Computed values

Q: What does LDA give for non-centrosymmetric orthorhombic Pca21 ZrO2 co-substituted with N on 3.12% of the anion positions and Cl on 3.12% of the anion positions (zero stress, Zr32O60N2Cl2 supercell, single domain, axis 1 ∥ long axis, axis 3 ∥ P (fluorite reference)) (remark: not checked against measurements)?
A: The C44 is 81 GPa, the C55 is 89 GPa and the C66 is 122 GPa.

Task: estimate the r2SCAN result for Mg-substituted polar orthorhombic Hf0.5Zr0.5O2 with Mg on 3.12% of cation sites, having compensating vacancies on 1.56% and uncompensated vacancies on 1.56% of its O sites (cell and ions relaxed to zero stress, single Zr16Hf15MgO62 SQS cell, single-domain state, 1 along the long axis, 3 along P measured from the fluorite phase) (remark: not checked against measurements).
Answer: C44 78 GPa, C55 75 GPa and C66 116 GPa

Q: What does r2SCAN+rVV10 give for HfO2:Lu (Pca2₁, 6.25% cation-site substitution, 1.56% of O sites vacant for charge balance) ((111) film, +2% biaxial strain, Hf30Lu2O63 SQS cell, single domain, axis 1 = long axis, axis 3 ∥ P (fluorite reference)) (remark: not checked against measurements)?
A: The C44 is 84 GPa, the C55 is 64 GPa and the C66 is 108 GPa.

Task: estimate the PBEsol result for polar orthorhombic (Pca21) Hf0.5Zr0.5O2 with Ba on 6.25% of the cation sites and W on 6.25% of the cation sites (stress-free, one quasi-random Hf14Zr14Ba2W2O64 cell, single domain, axis 1 the long one and 3 along the polarization as counted from fluorite) (remark: not checked against measurements).
Answer: C44 74 GPa, C55 65 GPa and C66 98 GPa

Q: What does LDA give for polar Pca2₁ Hf0.5Zr0.5O2 with cation-site fractions of 3.12% Ba and 6.25% Ta (cell and ions relaxed to zero stress, single Zr15Hf14Ta2BaO64 SQS cell, single-domain state, 1 along the long axis, 3 along P measured from the fluorite phase) (remark: not checked against measurements)?
A: The C44 is 87 GPa, the C55 is 93 GPa and the C66 is 128 GPa.

Task: estimate the r2SCAN result for HfO2:Ba (Pca2₁, 6.25% cation-site substitution, 3.12% of O sites vacant for charge balance) ((111) film, -2% biaxial strain, Hf30Ba2O62 SQS cell, single domain, axis 1 = long axis, axis 3 ∥ P (fluorite reference)) (remark: not checked against measurements).
Answer: C44 90 GPa, C55 77 GPa and C66 104 GPa

Q: What does LDA give for Hf0.5Zr0.5O2:(Y,H) in the polar Pca2₁ phase, 6.25% cation-site Y and 3.12% anion-site H (cell and ions relaxed to zero stress, single Hf15Zr15Y2O62H2 SQS cell, single-domain state, 1 along the long axis, 3 along P measured from the fluorite phase) (remark: not checked against measurements)?
A: The C44 is 88 GPa, the C55 is 90 GPa and the C66 is 127 GPa.

Task: estimate the r2SCAN result for Hf0.5Zr0.5O2:(Y,F) in the polar Pca2₁ phase, 3.12% cation-site Y and 1.56% anion-site F (cell and ions relaxed to zero stress, single Zr16Hf15YO63F SQS cell, single-domain state, 1 along the long axis, 3 along P measured from the fluorite phase) (remark: not checked against measurements).
Answer: C44 90 GPa, C55 86 GPa and C66 125 GPa